Simulation summary

compound, space group, method, lattice parameter a [Å], unit-cell parameter b [Å], lattice parameter c [Å]
Ra2MgSb2, Ibam, DFT (r2SCAN), 7.628, 14.74, 7.217